Formula	System	Functional	Remark	Result
(010)-oriented monoclinic HfO2 between two (001)-oriented TiN electrodes with O added at an areal density of 3.7 nm⁻²	La on Ti's site (0.5 Å outside the electrode's outer plane; nearest its centre are La at 0.0 Å, O at 2.2 Å and N at 2.3 Å) in a stack	PBEsol on r2SCAN geometries	atoms' shifts narrowly missed their lab check; one small model of the interface	change in initial-state Ti 2p binding energy caused by the defect at one atom 3.0 Å from its centre 0.11 eV; change in initial-state Ti 2p binding energy caused by the defect at one atom 3.1 Å from its centre -0.03 eV; change in initial-state Ti 2p binding energy caused by the defect at one atom 3.2 Å from its centre -0.17 eV; change in initial-state Hf 4f binding energy caused by the defect at one atom 3.2 Å from its centre -0.40 eV; change in initial-state Ti 2p binding energy caused by the defect at one atom 3.3 Å from its centre -0.02 eV; defect-induced Ti 2p XPS binding energy shift in the initial-state approximation, averaged over 3 atoms located 3.4 Å from the center of the defect 0.12 eV
metal-insulator-metal stack of amorphous HfO2 and amorphous SiO2 with TiN(001) electrodes (oxygen excess of 1.7 nm⁻²)	interstitial O (3.2 Å into the electrode from the electrode's outer plane against the amorphous HfO2; nearest its centre are O at 0.0 Å, Ti at 1.9 Å and Ti at 1.9 Å) in a stack	PBEsol on r2SCAN geometries	atoms' shifts narrowly missed their lab check; one small model of the interface	defect-induced Ti 2p XPS binding energy shift in the initial-state approximation, averaged over 4 atoms located 1.9 Å from the center of the defect 0.21 eV; change in initial-state N 1s binding energy caused by the defect at one atom 2.1 Å from its centre -0.44 eV; average initial-state N 1s BE shift due to the defect for the 2 atoms in the lower-valued of 2 groups 2.2 Å from its center -0.44 eV; defect-induced chemical shift of the nitrogen 1s binding energy (initial state, one atom, higher-valued of 2 environments at 2.2 Å from the defect centre) -0.36 eV; average initial-state N 1s BE shift due to the defect for the 4 atoms in the lower-valued of 2 groups 3.5 Å from its center 0.03 eV; initial-state contribution to the defect-induced N 1s binding-energy shift ΔEB, averaged over 3 atoms 3.5 Å from the defect center (algebraically higher of 2 distinct shifts at that distance) 0.06 eV
TiN(001)/a-Al2O3/TiN(001) stack with 5.2 extra O atoms per nm²	N vacancy (4.3 Å into the electrode from the electrode's outer plane; nearest its centre are Ti at 2.2 Å, Ti at 2.2 Å and Ti at 2.2 Å) in a stack	PBEsol on r2SCAN geometries	atoms' shifts narrowly missed their lab check; one small model of the interface; the stack has a lower, rebuilt form	average initial-state Ti 2p BE shift due to the defect for the 4 atoms in the lower-valued of 2 groups 2.2 Å from its center -0.33 eV; initial-state contribution to the defect-induced Ti 2p binding-energy shift ΔEB, averaged over 2 atoms 2.2 Å from the defect center (algebraically higher of 2 distinct shifts at that distance) -0.18 eV; average initial-state N 1s BE shift due to the defect for the 10 atoms in the lower-valued of 2 groups 3.0 Å from its center 0.06 eV; defect-induced chemical shift of the nitrogen 1s binding energy (initial state, one atom, higher-valued of 2 environments at 3.0 Å from the defect centre) 0.10 eV
TiN(001)/a-ZrO2/TiN(001) stack with 5.2 extra O atoms per nm²	interstitial O (1.9 Å into the amorphous ZrO2 from the electrode's outer plane; nearest its centre are O at 0.0 Å, Ti at 2.0 Å and Ti at 2.0 Å) in a stack	PBEsol on r2SCAN geometries	atoms' shifts narrowly missed their lab check; one small model of the interface; includes a wider rearrangement of the stack	defect-induced initial-state Ti 2p binding-energy shift for one atom 2.0 Å from the defect center (lower-valued of 2 site types at that distance) 0.11 eV; defect-induced chemical shift of the titanium 2p binding energy (initial state, one atom, higher-valued of 2 environments at 2.0 Å from the defect centre) 0.31 eV; change in initial-state Zr 3d binding energy caused by the defect at one atom 2.2 Å from its centre 0.04 eV; change in initial-state O 1s binding energy caused by the defect at one atom 2.4 Å from its centre -0.22 eV; change in initial-state N 1s binding energy caused by the defect at one atom 2.5 Å from its centre -0.06 eV; defect-induced O 1s XPS binding energy shift in the initial-state approximation, averaged over 2 atoms located 2.5 Å from the center of the defect -0.01 eV